Computed values

Calculations on CdCu3S5Sb [P63/mmc] with r2SCAN+rVV10 yield a magnetization M of 0.00 Bohr magnetons per atom.